Computed values

TiAg₂In₄ (P4/mmm, no. 123) by PBEsol → energy of formation -0.1 eV per atom
Al₄NAs₂Sb (I-4, no. 82) by r2SCAN → energy of formation -0.6 eV per atom
MgGaN (P4/nmm, no. 129) by r2SCAN+D4 → calculated band gap 0.0 eV
Fe2CoGe (F-43m) by BEEF-vdW → density of states within about 0.2 eV of the Fermi level 0.577 states/eV per atom, mean Fermi velocity 3.441 10⁵ m/s, spin polarisation near the Fermi level 1.12 %, shear modulus (Hill average) 78.24 GPa, Young's modulus (Hill average) 205.7 GPa, elastic constant C11 237.4 GPa
In₄Se₅S (Cm, no. 8), uniaxial strain ∥ [010]: +2.4% by LDA → energy relative to the unstrained cell 3.268 meV/atom, uniaxial stress, positive in tension 1.808 GPa
chalcopyrite MgSiAs2 (I-42d) by r2SCAN → energy of formation -0.4 eV per atom
Pt₂In₂Sn (P-3m1, no. 164) by r2SCAN → energy of formation -0.5 eV per atom
In₄AlAsBi₄ (R3m, no. 160) by r2SCAN (remark: doubtful) → lattice thermal conductivity along the c axis at 300 K 3.416 W/(m K)
La₆Al₂CO (Fm-3m, no. 225) by TPSS → calculated band gap 0.0 eV
LiGaSSe (I212121), -2% biaxial strain in the (010) plane by SevenNet-0 (machine-learned potential) → energy relative to the unstrained cell 3.033 meV/atom, mean in-plane stress, positive in tension -1.116 GPa
ZrCu₆Al (P4/mmm, no. 123) by WC → density of states within about 0.2 eV of the Fermi level 0.574 states/eV per atom
NiCo3 (Pm-3m), on the lattice of MoCo3 by PBEsol → density of states within about 0.2 eV of the Fermi level 1.151 states/eV per atom, mean Fermi velocity 3.031 10⁵ m/s, spin polarisation near the Fermi level -73.63 %, largest spin moment on one atom 1.699 μB